orthorhombic Mo<sub>2</sub>C [Pbcn], Ta<sub>Mo</sub> | DFT (r2SCAN) | q<sub>Bader</sub>(Ta) 1.34 e | local magnetic moment on Ta 0 μB | relaxation volume ΔV<sub>rel</sub> 1.9 Å³ | shortest Ta-C interatomic distance 2.13 Å
an extra Ta atom in amorphous Mo2C, relaxed from the largest voids, mean over sites | DFT (r2SCAN) (remark: a learned potential made the glass) | QTAIM charge of Ta at the saddle point of the hop with the smallest migration barrier 1.10 e | Bader volume of Ta at the saddle point of the lowest-barrier hop 14.2 Å³ | magnetic moment of Ta at the easiest hop's saddle 0 μB | shortest interatomic distance to Ta at the saddle point of the minimum-barrier jump 2.23 Å
monoclinic HfO<sub>2</sub>, Al<sub>Hf</sub>–Ta<sub>Hf</sub> center, charge 0, atom: Ta with 7 O at 1.95 to 2.26 Å, part of the defect | DFT (r2SCAN) | ground-state partial charge on tantalum from Bader analysis 2.93 e
bare (110)-oriented tantalum surface, surface Ta atom (bonded to 10 Ta, and to O of the adsorbate; 0.1 Å above the adsorbate-free surface's top heavy atom; one of 2 alike) beside reacted OH (split into O (on Ta) and H (on Ta)), coverage 0.81 per nm² | r²SCAN on r²SCAN+rVV10 geometries (remark: other products may be lower) | Bader effective charge of tantalum in the ground state 0.30 e | Bader charge of Ta with the core hole (hole charge included) -0.38 e | full span of initial-state Ta 4f7/2 XPS shifts within the set of like atoms (highest − lowest) 0.07 eV